DFT results

| formula | symmetry | system | method | remark | result |
|---|---|---|---|---|---|
| orthorhombic AlBeMgF7 | No. 64 | - | r²SCAN+U, scaled to measurement | - | Eem(Mn²⁺) from r²SCAN+U 2.19 eV |
| (010)-oriented monoclinic HfZn16Cd15SiTe31 surface | No. 8 | - | r²SCAN | - | surface formation energy 0.28 J m-2 |
| La5RhSn4 | Cmcm | neutral Sn vacancy, Sn-rich | r²SCAN | - | defect formation enthalpy ΔHf 2.19 eV |
| trigonal Ra2P | No. 164 | - | r²SCAN+D4 | - | heat of formation -0.88 eV atom⁻¹ |
| cubic TaInRa2O6 | No. 225 | - | HSE | - | calculated band gap Eg 5.65 eV |
| monoclinic Sn4RhSm4 | No. 12 | neutral tin monovacancy | r²SCAN | 4f moments left out | vacancy-induced change in total magnetic moment 0.00 Bohr magnetons |
| (013)-oriented orthorhombic Y4SrO6 surface | No. 63 | - | r²SCAN | - | surface formation energy 0.90 J m-2 |
| monoclinic Ta6CaO16 | No. 6 | - | r²SCAN | - | calculated band gap Eg 2.85 eV |
| triclinic Re2V4Ti4O25 | No. 2 | - | HSE | - | calculated band gap Eg 4.25 eV |
| CaCu2SiS4 | I-42m | face: (0 0 1) | r²SCAN+rVV10 | - | contribution of {001} to the surface area of the equilibrium crystal shape (ECS) 24 % |
| tetragonal Al4Zn9Sb4Se9 | No. 82 | - | r²SCAN | - | average volume per atom 24.8 Å³ per atom |
| Sr8B7O2N11S4 | C2 | - | r²SCAN+rVV10 | - | bulk modulus K 59 GPa |